DFT results

| Compound | Space group | Case | Functional | Cell volume per atom [Å^3/atom] |
|---|---|---|---|---|
| GaAl3N3P | Amm2 | at 6 GPa | DFT-LDA | 12.0 |